Relaxed structures from a DFT study of interstitial H in amorphous In-W-Zn oxide (In:W:Zn = 3:1:2)

They can include metastable forms and reference structures, such as a clean host or a free molecule. Learned potentials proposed many of the starting structures, and made any amorphous part.

A periodic cell (HIn30O95W10Zn20, charge +1), relaxed in r2SCAN:
156
Lattice="12.5461 0 0 0 12.5461 0 0 0 12.5461" pbc="T T T"
O 3.712 8.46 0.05
O 11.382 1.501 0.158
O 6.674 3.62 0.237
O 4.337 0.625 0.447
O 12.38 4.429 0.361
O 7.556 10.979 0.534
O 9.635 8.7 0.587
O 1.61 2.015 0.657
W 5.415 2.035 0.795
H 2.768 4.752 0.814
Zn 6.547 5.477 0.783
O 11.414 10.711 0.917
In 1.868 8.71 1.103
O 1.637 10.95 1.055
O 7.268 8.384 1.25
O 5.017 10.441 1.267
O 4.825 6.236 1.357
O 0.986 6.724 1.442
O 9.532 0.083 1.485
O 9.554 2.827 1.464
O 4.404 3.309 1.569
In 5.124 8.291 1.819
W 10.569 1.382 2.043
O 7.908 5.786 2.116
In 9.078 7.541 2.177
In 6.337 11.816 2.249
O 12.237 0.255 2.251
Zn 9.415 4.519 2.251
O 6.102 1.418 2.405
W 1.352 2.462 2.35
O 0.106 9.02 2.433
In 3.218 11.075 2.411
W 12.358 10.934 2.546
O 2.075 4.067 2.56
Zn 4.383 4.872 2.731
O 10.589 6.21 2.744
O 3.257 8.87 2.774
O 12.175 2.77 2.877
Zn 12.345 7.22 3.069
O 2.21 1.276 3.348
O 4.593 12 3.479
O 1.372 11.068 3.67
O 10.191 1.423 3.812
O 5.928 7.506 3.75
O 8.935 8.629 3.927
O 11.18 10.938 3.85
O 7.197 10.974 3.931
O 5.735 4.205 4.109
O 8.914 4.241 4.143
O 3.466 5.813 4.142
Zn 1.709 5.018 4.339
In 7.277 5.641 4.277
Zn 5.715 2.188 4.365
Zn 6.657 9.186 4.385
O 0.059 6.049 4.579
In 3.7 7.823 4.663
In 10.548 5.568 4.843
O 7.393 1.424 4.894
Zn 12.201 2.593 5.058
O 1.536 3.225 5.316
In 9.031 2.535 5.4
O 1.799 8.336 5.351
O 4.803 9.537 5.375
O 4.337 1.266 5.51
In 4.671 11.663 5.484
In 7.938 12.085 5.549
O 0.094 0.808 5.575
In 2.177 1.106 5.556
Zn 4.83 5.164 5.615
O 8.79 6.531 5.562
O 10.993 7.921 5.678
W 9.32 8.61 5.719
In 1.386 10.256 5.69
In 11.138 11.949 5.82
O 10.875 3.715 5.868
O 9.411 10.425 5.932
O 7.427 8.605 6.185
Zn 0.674 7.11 6.272
O 1.928 5.55 6.396
O 2.744 11.664 6.367
O 9.573 0.612 6.466
O 4.456 6.938 6.543
O 3.98 3.808 6.68
O 6.815 4.99 6.726
O 12.195 10.449 6.698
O 6.295 11.656 6.767
W 2.221 3.968 7.166
In 5.55 8.774 7.211
Zn 4.489 1.787 7.422
O 6.294 2.424 7.485
Zn 7.823 6.653 7.479
O 2.41 2 7.578
O 8.815 3.072 7.561
O 9.438 8.062 7.739
O 0.386 3.632 7.805
In 10.759 3.72 8.008
W 7.103 3.808 8.231
O 0.503 6.999 8.207
Zn 11.176 7.376 8.371
O 4.713 10.285 8.364
In 4.339 6.108 8.468
O 6.174 7.333 8.536
O 0.983 12.303 8.63
O 4.551 0.281 8.732
O 7.477 0.276 8.742
In 9.501 0.725 8.712
O 1.59 9.693 8.724
O 10.23 11.321 8.686
In 2.875 11.364 8.663
In 12.238 10.69 8.847
W 6.182 11.583 8.77
O 2.614 4.65 8.851
O 7.253 10.106 8.854
In 0.744 1.724 9.03
O 11.127 1.935 9.035
O 5.48 4.502 9.018
O 8.207 5.422 8.964
O 11.021 5.482 9.091
Zn 0.51 5.08 9.246
In 9.244 9.55 9.263
In 1.534 8.003 9.825
O 11.269 8.861 9.763
O 7.418 3.086 9.963
O 3.463 7.202 9.983
Zn 6.731 7.363 10.319
O 0.599 3.319 10.473
In 9.514 5.867 10.54
O 5.885 11.713 10.644
O 2.201 1.096 10.685
Zn 4.22 0.588 10.807
O 0.973 6.099 10.829
O 8.586 7.838 10.801
Zn 5.806 3.994 10.894
O 3.258 11.167 10.871
O 9.146 0.728 10.954
O 12.23 11.259 11.028
O 9.282 10.393 11.309
O 4.506 2.607 11.391
O 5.983 5.959 11.437
O 6.409 9.109 11.413
In 2.426 3.035 11.481
O 9.847 4.046 11.46
Zn 7.54 12.268 11.47
Zn 11.555 3.075 11.595
In 1.531 11.949 11.727
Zn 4.638 10.177 11.82
In 8.409 2.635 11.859
In 4.004 6.526 11.892
O 0.757 8.408 11.874
In 11.344 9.177 11.887
In 10.604 12.193 12.003
O 11.101 6.722 12.101
O 2.609 4.97 12.425
W 7.963 9.362 12.352
O 6.933 1.231 12.459
W 0.194 6.078 12.457

A periodic cell (HIn30O95W10Zn20, charge +1), relaxed in HSE06:
156
Lattice="12.5461 0 0 0 12.5461 0 0 0 12.5461" pbc="T T T"
O 3.695 8.441 0.066
O 11.404 1.484 0.168
O 6.693 3.614 0.217
O 4.378 0.638 0.425
O 12.379 4.447 0.354
O 7.555 10.957 0.549
O 9.621 8.679 0.589
O 1.639 2.046 0.691
W 5.444 2.036 0.783
H 2.747 4.758 0.81
Zn 6.535 5.46 0.787
O 11.41 10.694 0.919
O 1.646 10.929 1.042
In 1.851 8.695 1.102
O 7.257 8.375 1.242
O 5.013 10.413 1.284
O 4.821 6.23 1.361
O 0.961 6.723 1.428
O 9.543 0.102 1.487
O 9.601 2.832 1.466
O 4.452 3.294 1.584
In 5.114 8.268 1.835
W 10.584 1.385 2.039
O 7.891 5.793 2.134
O 12.228 0.227 2.246
In 9.054 7.545 2.192
Zn 9.378 4.515 2.25
In 6.31 11.795 2.264
O 6.13 1.384 2.37
W 1.39 2.488 2.372
O 0.11 9.02 2.427
In 3.212 11.027 2.415
W 12.357 10.926 2.539
O 2.105 4.089 2.578
Zn 4.372 4.882 2.748
O 10.566 6.219 2.744
O 3.247 8.848 2.773
O 12.21 2.752 2.865
Zn 12.313 7.218 3.054
O 2.219 1.296 3.366
O 4.563 11.976 3.479
O 1.37 11.055 3.651
O 10.215 1.43 3.801
O 5.922 7.511 3.753
O 11.199 10.924 3.848
O 8.919 8.637 3.932
O 7.176 10.984 3.943
O 5.736 4.228 4.126
O 8.905 4.236 4.148
O 3.453 5.841 4.159
In 7.285 5.641 4.3
Zn 5.727 2.201 4.374
Zn 1.695 5.035 4.361
Zn 6.666 9.181 4.406
O 0.033 6.074 4.59
In 3.694 7.839 4.678
In 10.546 5.537 4.819
O 7.405 1.43 4.891
Zn 12.21 2.558 5.051
O 1.53 3.22 5.32
In 9.039 2.53 5.389
O 1.822 8.375 5.398
O 4.806 9.54 5.378
O 4.339 1.257 5.51
O 8.836 6.543 5.533
In 4.667 11.66 5.482
In 7.927 12.093 5.547
O 0.111 0.778 5.572
In 2.187 1.113 5.567
Zn 4.804 5.188 5.62
O 11.001 8.011 5.685
W 9.326 8.616 5.714
In 1.375 10.289 5.667
O 10.886 3.696 5.842
In 11.132 11.948 5.811
O 9.392 10.427 5.917
O 7.426 8.576 6.203
Zn 0.688 7.133 6.279
O 1.896 5.535 6.407
O 2.745 11.664 6.365
O 9.571 0.604 6.464
O 4.432 6.958 6.566
O 3.956 3.803 6.657
O 6.815 5.051 6.715
O 12.218 10.494 6.711
O 6.288 11.68 6.759
W 2.222 3.964 7.167
In 5.542 8.784 7.205
Zn 4.5 1.778 7.418
O 6.29 2.485 7.468
O 8.804 3.174 7.504
Zn 7.806 6.705 7.483
O 2.402 2.004 7.582
O 9.439 8.072 7.734
O 0.39 3.619 7.813
In 10.772 3.696 7.973
W 7.107 3.855 8.202
O 0.493 7.007 8.217
Zn 11.168 7.373 8.386
O 4.734 10.304 8.35
In 4.337 6.138 8.483
O 6.142 7.374 8.555
O 4.557 0.282 8.736
O 7.486 0.29 8.715
In 9.522 0.664 8.721
In 2.892 11.347 8.667
O 10.244 11.285 8.692
O 1.01 12.294 8.691
O 2.615 4.651 8.827
O 1.589 9.698 8.79
O 7.276 10.145 8.844
W 6.2 11.598 8.764
In 12.25 10.688 8.859
In 0.75 1.716 9.036
O 11.124 1.905 8.962
O 5.483 4.534 8.991
O 8.166 5.473 8.982
O 10.999 5.458 9.061
Zn 0.496 5.069 9.238
In 9.244 9.534 9.277
In 1.519 7.985 9.832
O 11.259 8.86 9.779
O 7.426 3.12 9.918
O 3.431 7.179 10.003
Zn 6.748 7.328 10.323
O 0.604 3.288 10.478
In 9.514 5.846 10.521
O 5.915 11.722 10.618
O 2.202 1.082 10.727
Zn 4.224 0.589 10.808
O 0.948 6.083 10.828
O 8.591 7.825 10.808
O 9.175 0.71 10.948
Zn 5.799 3.994 10.864
O 3.279 11.156 10.871
O 12.225 11.251 11.042
O 9.27 10.38 11.32
O 4.501 2.627 11.397
O 9.844 4.029 11.437
O 5.954 5.951 11.44
O 6.425 9.108 11.414
In 2.425 3.02 11.496
Zn 7.561 12.251 11.488
Zn 11.561 3.073 11.622
In 1.54 11.905 11.7
In 8.4 2.631 11.793
Zn 4.631 10.15 11.836
In 3.995 6.519 11.903
O 0.727 8.378 11.882
In 11.325 9.172 11.892
In 10.619 12.19 12.023
O 11.081 6.702 12.089
O 6.946 1.25 12.412
O 2.619 4.96 12.416
W 0.171 6.088 12.446
W 7.957 9.352 12.36

A periodic cell (HIn30O95W10Zn20, charge -1), relaxed in r2SCAN:
156
Lattice="12.5461 0 0 0 12.5461 0 0 0 12.5461" pbc="T T T"
O 6.886 1.125 0.005
O 11.219 1.525 0.248
O 2.427 4.932 0.212
O 6.571 3.559 0.29
O 4.274 0.623 0.433
O 9.624 8.516 0.503
O 7.505 10.859 0.523
O 1.533 1.71 0.657
O 11.471 10.66 0.698
W 5.343 2.027 0.834
O 12.073 4.418 0.85
Zn 6.628 5.484 0.783
In 1.786 8.743 0.791
O 4.838 6.255 0.93
O 1.597 11.017 1.03
O 7.262 8.258 1.14
O 4.915 10.438 1.132
O 1.09 6.71 1.343
O 9.51 12.474 1.421
O 4.246 3.26 1.528
In 5.026 8.279 1.52
O 9.308 2.685 1.668
Zn 3.589 5.063 1.962
W 10.414 1.283 2.09
In 6.235 11.793 2.145
O 12.23 0.186 2.202
Zn 9.688 4.497 2.204
O 7.951 5.624 2.237
In 8.986 7.46 2.192
O 0.033 8.934 2.19
W 1.051 2.109 2.36
W 12.334 10.829 2.423
In 3.115 10.958 2.421
O 6.022 1.4 2.451
O 3.101 8.807 2.524
O 1.779 3.69 2.66
O 11.897 2.584 2.811
O 10.599 6.232 2.758
Zn 12.4 7.132 2.916
O 4.497 11.95 3.401
O 1.966 1.048 3.452
O 5.644 7.774 3.474
O 11.096 10.825 3.674
O 1.24 10.892 3.66
O 3.293 5.797 3.783
O 8.816 8.678 3.841
O 10.13 0.992 3.888
O 7.07 11.08 3.923
O 5.774 4.119 4.109
O 9.276 4.08 4.171
Zn 1.655 4.87 4.316
Zn 6.565 9.238 4.26
Zn 5.756 2.175 4.362
In 7.474 5.178 4.38
In 3.689 7.856 4.439
O 0.119 6.048 4.541
In 10.62 5.664 4.908
O 7.469 1.536 4.97
Zn 4.593 5.16 5.173
O 1.85 8.315 5.336
O 4.72 9.553 5.383
In 4.683 11.657 5.405
O 4.336 1.272 5.46
In 9.225 2.466 5.531
O 1.62 3.253 5.485
O 8.735 6.514 5.472
O 10.906 7.91 5.5
In 7.94 12.143 5.523
In 11.143 12.082 5.498
In 2.142 1.103 5.595
W 9.251 8.658 5.63
O 0.033 1.025 5.782
O 9.385 10.455 5.835
In 1.369 10.181 5.872
Zn 12.338 2.878 6.057
O 7.377 8.651 6.06
O 10.837 3.994 6.288
O 4.589 6.849 6.292
Zn 0.765 7.049 6.254
O 2.747 11.687 6.288
O 9.625 0.568 6.502
O 1.991 5.523 6.461
O 7.213 4.666 6.649
O 12.089 10.625 6.594
O 4.138 3.994 6.723
O 6.277 11.723 6.746
In 5.554 8.729 7.145
W 2.406 3.983 7.295
Zn 4.534 1.69 7.361
Zn 7.979 6.525 7.422
O 2.55 2.06 7.587
O 6.312 2.276 7.559
O 9.446 8.091 7.648
O 8.915 2.729 7.778
O 0.481 3.633 8.042
W 7.174 3.653 8.227
O 0.464 7.029 8.176
In 4.448 6.088 8.27
O 4.706 10.258 8.318
In 10.53 3.991 8.413
O 6.344 7.245 8.407
O 1.554 9.79 8.368
O 1.049 12.429 8.406
Zn 11.135 7.408 8.498
In 2.888 11.417 8.6
O 4.566 0.269 8.729
O 8.62 5.182 8.749
O 7.243 10.035 8.738
W 6.198 11.531 8.741
O 7.509 0.185 8.788
In 9.526 0.857 8.779
In 12.227 10.889 8.787
O 10.205 11.442 8.766
O 5.729 4.602 8.94
O 2.719 4.673 8.961
In 0.667 1.744 9.084
In 9.261 9.619 9.206
O 11.144 2.17 9.396
Zn 0.595 5.293 9.426
O 11.09 5.673 9.493
O 3.594 7.458 9.558
In 1.595 8.181 9.663
O 11.301 9.027 9.688
O 7.453 3.067 10.028
Zn 6.738 7.38 10.261
O 2.06 1.438 10.623
O 8.678 7.99 10.638
O 5.881 11.607 10.616
Zn 4.205 0.704 10.717
In 9.207 5.821 10.714
O 3.178 11.422 10.814
O 12.296 11.913 10.79
Zn 5.894 4.106 10.936
H 4.511 5.133 10.903
O 1.434 6.432 10.936
O 9.086 0.745 10.981
O 0.529 4.029 11.103
O 6.403 9.027 11.349
O 9.25 10.424 11.31
O 4.557 2.564 11.367
O 7.142 5.837 11.401
O 0.869 9.086 11.502
Zn 7.524 12.208 11.495
In 3.604 6.484 11.562
Zn 11.442 3.112 11.739
O 9.739 4.069 11.712
Zn 4.564 10.272 11.69
In 2.512 3.121 11.757
In 11.358 8.925 11.848
In 1.503 12.222 11.826
In 10.594 12.17 11.938
In 8.334 2.571 11.966
O 11.585 6.724 12.054
O 3.642 8.468 12.296
W 7.976 9.28 12.274
W 0.436 5.649 12.513

A periodic cell (HIn30O95W10Zn20, charge -1), relaxed in HSE06:
156
Lattice="12.5461 0 0 0 12.5461 0 0 0 12.5461" pbc="T T T"
O 11.241 1.516 0.25
O 2.437 4.934 0.213
O 6.578 3.554 0.271
O 4.289 0.634 0.408
O 9.624 8.524 0.502
O 7.505 10.853 0.543
O 1.555 1.721 0.682
O 11.467 10.662 0.705
W 5.357 2.02 0.81
Zn 6.636 5.478 0.778
In 1.785 8.745 0.803
O 12.087 4.457 0.861
O 4.848 6.26 0.931
O 1.598 11.026 1.025
O 7.271 8.264 1.144
O 4.912 10.434 1.14
O 1.101 6.72 1.34
O 9.528 12.491 1.421
O 4.282 3.248 1.529
In 5.018 8.278 1.525
O 9.346 2.685 1.667
Zn 3.612 5.057 1.968
W 10.433 1.286 2.09
O 12.241 0.184 2.196
Zn 9.664 4.5 2.231
O 7.952 5.639 2.25
In 8.99 7.47 2.194
O 0.036 8.948 2.195
In 6.226 11.769 2.167
O 6.032 1.365 2.41
W 1.069 2.106 2.372
W 12.335 10.835 2.411
In 3.113 10.951 2.414
O 3.095 8.815 2.527
O 1.794 3.674 2.676
O 11.918 2.579 2.788
O 10.586 6.241 2.775
Zn 12.388 7.13 2.911
O 4.494 11.909 3.414
O 1.961 1.047 3.47
O 5.617 7.795 3.47
O 1.243 10.891 3.641
O 11.118 10.841 3.667
O 3.297 5.806 3.79
O 10.156 1.008 3.878
O 8.814 8.654 3.856
O 7.084 11.067 3.917
O 5.796 4.127 4.125
O 9.277 4.074 4.191
Zn 1.653 4.882 4.325
Zn 6.568 9.229 4.278
Zn 5.76 2.171 4.351
In 7.491 5.172 4.387
In 3.688 7.862 4.444
O 0.11 6.059 4.551
In 10.623 5.66 4.916
O 7.472 1.517 4.955
Zn 4.594 5.165 5.176
O 1.872 8.337 5.364
O 4.724 9.55 5.392
In 4.665 11.647 5.419
O 4.33 1.254 5.454
In 9.21 2.452 5.528
O 1.616 3.258 5.492
O 8.747 6.502 5.474
O 10.894 7.916 5.518
In 7.926 12.129 5.515
In 11.15 12.094 5.497
In 2.143 1.114 5.602
W 9.248 8.646 5.637
O 0.04 1.024 5.8
In 1.356 10.206 5.81
O 9.377 10.431 5.825
Zn 12.346 2.88 6.085
O 7.378 8.623 6.07
O 10.838 3.991 6.293
O 4.58 6.852 6.316
Zn 0.782 7.063 6.271
O 2.731 11.684 6.283
O 9.609 0.548 6.472
O 1.987 5.52 6.466
O 7.207 4.672 6.647
O 12.109 10.65 6.582
O 4.121 3.967 6.691
O 6.27 11.724 6.739
In 5.552 8.725 7.141
W 2.415 3.99 7.286
Zn 4.524 1.673 7.355
Zn 7.968 6.54 7.425
O 2.541 2.065 7.588
O 6.292 2.296 7.561
O 9.44 8.097 7.656
O 8.885 2.723 7.751
O 0.517 3.644 8.058
W 7.158 3.664 8.21
O 0.458 7.033 8.197
In 4.441 6.113 8.294
O 4.715 10.258 8.303
In 10.498 3.971 8.4
O 6.332 7.261 8.417
O 1.537 9.789 8.419
Zn 11.129 7.409 8.527
O 1.064 12.414 8.451
In 2.887 11.39 8.6
O 4.558 0.252 8.728
In 9.522 0.833 8.746
O 8.606 5.174 8.735
O 7.248 10.053 8.736
O 10.208 11.425 8.748
W 6.198 11.529 8.738
O 7.5 0.179 8.771
In 12.227 10.885 8.784
O 5.726 4.616 8.918
O 2.757 4.687 8.93
In 0.681 1.743 9.059
O 11.15 2.126 9.25
In 9.258 9.619 9.218
Zn 0.571 5.283 9.424
O 11.062 5.646 9.479
O 3.584 7.466 9.581
In 1.593 8.172 9.679
O 11.283 9.031 9.712
O 7.447 3.081 10.001
Zn 6.747 7.393 10.268
O 2.018 1.445 10.644
O 5.891 11.596 10.597
Zn 4.184 0.719 10.703
In 9.181 5.803 10.691
O 8.683 7.989 10.651
O 3.175 11.428 10.813
O 12.281 11.864 10.808
Zn 5.886 4.105 10.922
H 4.511 5.176 10.868
O 1.442 6.417 10.936
O 9.104 0.748 10.961
O 0.526 4.043 11.127
O 9.214 10.442 11.312
O 4.529 2.583 11.369
O 7.147 5.838 11.395
O 6.421 9.033 11.365
O 0.867 9.057 11.523
Zn 7.539 12.197 11.49
In 3.603 6.489 11.578
O 9.727 4.059 11.683
Zn 4.556 10.283 11.702
In 2.495 3.118 11.775
Zn 11.449 3.163 11.849
In 1.49 12.2 11.8
In 8.325 2.569 11.911
In 11.363 8.93 11.856
In 10.595 12.183 11.941
O 11.618 6.736 12.059
O 3.638 8.462 12.317
W 7.976 9.287 12.288
O 6.88 1.147 12.489
W 0.455 5.667 12.51

A periodic cell (In30O95W10Zn20), relaxed in r2SCAN:
155
Lattice="12.5461 0 0 0 12.5461 0 0 0 12.5461" pbc="T T T"
O 2.531 4.915 0.075
O 11.143 1.552 0.234
O 4.253 0.676 0.33
O 6.62 3.551 0.332
O 9.627 8.495 0.497
O 7.504 10.828 0.537
O 1.506 1.726 0.587
O 11.5 10.658 0.622
W 5.346 2.043 0.813
Zn 6.653 5.483 0.813
O 4.819 6.219 0.815
In 1.782 8.75 0.76
O 12.161 4.402 0.879
O 1.609 11.005 1.015
O 7.27 8.198 1.113
O 4.91 10.438 1.11
O 1.179 6.674 1.332
O 9.514 12.443 1.417
In 5.03 8.276 1.461
O 4.299 3.264 1.577
O 9.285 2.649 1.725
Zn 3.555 5.028 1.942
O 12.216 0.149 2.144
W 10.411 1.247 2.097
O 0.016 8.901 2.134
In 6.24 11.777 2.139
Zn 9.659 4.474 2.232
In 9.027 7.439 2.191
W 1.07 2.145 2.289
O 7.955 5.622 2.265
O 6.031 1.367 2.412
W 12.337 10.81 2.388
In 3.12 10.921 2.416
O 3.102 8.774 2.486
O 1.795 3.731 2.614
O 11.912 2.549 2.772
O 10.637 6.203 2.779
Zn 12.454 7.106 2.938
O 1.964 1.08 3.393
O 5.641 7.753 3.401
O 4.479 11.97 3.36
O 11.108 10.801 3.643
O 1.237 10.858 3.629
O 3.287 5.754 3.787
O 8.792 8.667 3.822
O 10.149 0.957 3.902
O 7.039 11.072 3.932
O 5.79 4.095 4.138
O 9.276 4.08 4.21
Zn 6.575 9.206 4.209
Zn 5.789 2.147 4.31
Zn 1.671 4.797 4.339
In 7.466 5.182 4.42
In 3.705 7.821 4.395
O 0.184 6.027 4.592
In 10.651 5.662 4.928
O 7.478 1.508 4.983
Zn 4.535 5.058 5.19
O 4.717 9.544 5.317
O 4.365 1.266 5.416
O 1.885 8.272 5.353
In 4.698 11.644 5.356
In 2.165 1.119 5.545
In 9.252 2.435 5.511
O 8.743 6.499 5.491
O 10.89 7.901 5.453
In 7.944 12.117 5.532
In 11.173 12.086 5.486
O 1.7 3.309 5.593
W 9.252 8.66 5.608
O 0.057 1.048 5.71
In 1.393 10.158 5.824
O 9.401 10.458 5.811
O 7.377 8.653 6.03
Zn 12.406 2.882 6.139
O 4.615 6.858 6.203
O 2.758 11.677 6.248
O 10.894 4.007 6.312
Zn 0.885 6.965 6.31
O 9.644 0.557 6.514
O 12.11 10.596 6.556
O 7.093 4.738 6.726
O 6.263 11.688 6.741
O 4.161 4.091 6.89
O 2.026 5.492 6.918
In 5.546 8.742 7.083
Zn 4.585 1.61 7.314
Zn 7.978 6.566 7.417
O 2.635 1.965 7.542
O 6.279 2.308 7.639
W 2.424 3.846 7.559
O 9.445 8.114 7.635
O 8.863 2.766 7.709
O 0.5 3.498 8.147
In 4.544 6 8.112
O 0.418 7.036 8.215
W 7.163 3.682 8.266
O 4.69 10.225 8.317
O 1.015 12.416 8.307
In 10.467 4.004 8.398
O 6.325 7.262 8.361
O 1.587 9.762 8.391
Zn 11.098 7.416 8.505
In 2.872 11.443 8.584
O 4.573 0.244 8.737
O 7.241 10.009 8.742
In 12.234 10.849 8.74
W 6.183 11.495 8.739
O 7.481 0.168 8.768
In 9.467 0.851 8.757
O 8.591 5.211 8.753
O 10.225 11.45 8.792
O 5.739 4.627 9.108
In 9.257 9.627 9.211
In 0.453 1.56 9.264
O 2.799 4.225 9.31
O 11.008 2.194 9.406
Zn 0.475 5.287 9.422
O 11.029 5.672 9.507
O 3.639 7.162 9.596
In 1.617 8.142 9.657
O 11.288 9.039 9.696
O 7.572 3.076 10.04
Zn 6.685 7.403 10.222
O 2.105 1.411 10.549
O 8.649 7.945 10.637
O 5.882 11.585 10.614
Zn 4.228 0.721 10.715
In 9.127 5.804 10.73
O 12.354 12.158 10.73
O 3.162 11.424 10.799
O 1.412 6.406 10.901
O 9.073 0.707 10.978
Zn 6.011 4.053 10.978
O 0.459 4.048 11.087
O 6.396 9.021 11.347
O 9.241 10.396 11.305
O 4.601 2.674 11.352
In 2.523 3.225 11.406
O 7.003 5.837 11.387
O 0.866 9.062 11.47
Zn 7.52 12.179 11.504
In 3.594 6.483 11.576
Zn 4.552 10.304 11.674
Zn 11.405 3.193 11.849
O 9.687 4.153 11.872
In 11.355 8.902 11.853
In 10.621 12.176 11.901
In 1.555 12.289 11.875
In 8.393 2.522 12.015
O 11.605 6.712 12.104
O 3.638 8.482 12.249
W 7.97 9.257 12.272
O 6.877 1.125 12.514
W 0.462 5.654 12.507

A periodic cell (HIn30O95W10Zn20, charge +1), relaxed in r2SCAN:
156
Lattice="12.5461 0 0 0 12.5461 0 0 0 12.5461" pbc="T T T"
O 6.633 3.593 0.242
O 11.278 1.538 0.26
O 4.316 0.599 0.384
O 9.6 8.521 0.527
O 7.506 10.823 0.597
O 1.569 1.851 0.681
O 11.447 10.69 0.663
W 5.408 1.969 0.787
Zn 6.416 5.425 0.843
In 1.842 8.753 0.811
O 12.381 4.355 0.882
H 3.907 5.706 0.958
O 1.609 11.014 1.04
O 7.173 8.143 1.085
O 4.899 10.431 1.163
O 1.121 6.733 1.259
O 4.655 6.062 1.5
O 9.468 12.509 1.457
O 9.409 2.698 1.625
O 4.352 3.201 1.565
In 5 8.275 1.612
W 10.463 1.244 2.089
O 12.531 8.92 2.111
O 12.172 0.165 2.203
Zn 9.468 4.483 2.234
O 7.792 5.631 2.243
In 8.912 7.434 2.177
In 6.245 11.741 2.2
O 6.07 1.349 2.414
W 1.215 2.293 2.389
W 12.318 10.818 2.433
In 3.103 10.978 2.466
O 3.104 8.82 2.584
O 2.021 3.83 2.715
O 10.519 6.18 2.707
Zn 4.159 4.616 2.828
Zn 12.339 7.106 2.826
O 12.076 2.632 3.029
O 2.062 1.127 3.408
O 4.503 11.961 3.432
O 5.67 7.736 3.536
O 1.207 10.881 3.644
O 11.07 10.793 3.671
O 8.838 8.641 3.845
O 10.153 1.109 3.893
O 7.077 11.039 3.963
O 5.67 4.118 4.137
O 3.347 5.781 4.129
O 9.103 4.107 4.184
Zn 5.737 2.103 4.344
Zn 6.545 9.224 4.335
Zn 1.641 4.926 4.417
In 7.377 5.273 4.446
O 0.079 6.074 4.466
In 3.699 7.858 4.523
In 10.588 5.625 4.853
O 7.438 1.492 4.952
Zn 12.223 2.661 5.153
O 1.839 8.338 5.336
O 4.746 9.558 5.43
In 4.688 11.665 5.439
O 4.333 1.283 5.495
In 9.164 2.461 5.505
O 1.559 3.218 5.492
Zn 4.681 5.166 5.482
O 8.753 6.51 5.502
In 11.112 11.985 5.547
In 7.931 12.118 5.548
O 0.06 0.859 5.608
In 2.148 1.091 5.63
O 10.908 7.877 5.577
W 9.248 8.63 5.628
O 9.375 10.436 5.837
O 10.961 3.821 6.028
In 1.367 10.175 5.959
O 7.388 8.616 6.101
Zn 0.701 7.083 6.189
O 2.756 11.676 6.292
O 4.583 6.92 6.384
O 9.607 0.568 6.5
O 1.862 5.491 6.508
O 12.046 10.522 6.634
O 7.058 4.831 6.706
O 4.058 3.927 6.815
O 6.277 11.743 6.774
In 5.557 8.77 7.227
W 2.279 3.955 7.336
Zn 4.574 1.807 7.376
Zn 7.933 6.608 7.491
O 2.493 2.038 7.619
O 6.383 2.37 7.569
O 8.954 2.889 7.72
O 9.42 8.107 7.69
O 0.466 7.117 8.125
O 0.494 3.647 8.163
In 10.816 3.819 8.159
W 7.212 3.757 8.289
In 4.447 6.061 8.277
O 1.037 12.393 8.342
Zn 11.152 7.464 8.352
O 1.563 9.824 8.351
O 4.708 10.312 8.363
O 6.29 7.273 8.47
In 2.902 11.456 8.595
O 4.58 0.332 8.73
In 9.52 0.847 8.735
O 7.513 0.242 8.801
O 7.237 10.076 8.753
In 12.205 10.875 8.79
O 10.192 11.422 8.774
W 6.201 11.584 8.761
O 8.427 5.317 8.909
O 5.64 4.554 9.021
O 2.739 4.712 8.981
In 0.685 1.674 9.089
O 11.125 5.589 9.194
In 9.237 9.613 9.215
O 11.165 2.058 9.275
Zn 0.62 5.351 9.37
O 3.555 7.497 9.494
In 1.541 8.238 9.63
O 11.247 8.968 9.757
O 7.484 3.097 10.048
Zn 6.642 7.293 10.334
O 2.069 1.372 10.648
In 9.579 5.864 10.609
O 5.901 11.665 10.641
Zn 4.204 0.691 10.714
O 1.379 6.489 10.848
O 8.544 7.724 10.784
O 3.209 11.364 10.808
O 12.323 11.907 10.752
Zn 5.793 4.014 10.918
O 9.132 0.744 10.989
O 0.544 4.048 11.062
In 3.634 6.544 11.337
O 6.409 9.09 11.314
O 9.154 10.368 11.265
O 4.53 2.586 11.38
O 5.71 5.981 11.47
O 0.892 9.091 11.53
Zn 7.575 12.189 11.502
In 2.484 3.127 11.7
Zn 4.625 10.283 11.714
O 9.784 4.155 11.757
In 1.527 12.127 11.803
In 8.411 2.601 11.945
Zn 11.501 3.187 11.887
In 11.383 8.911 11.922
In 10.645 12.197 11.912
O 11.539 6.595 11.98
W 7.936 9.267 12.296
W 0.517 5.668 12.442
O 3.729 8.361 12.387
O 6.941 1.161 12.498
O 2.642 5.048 12.484
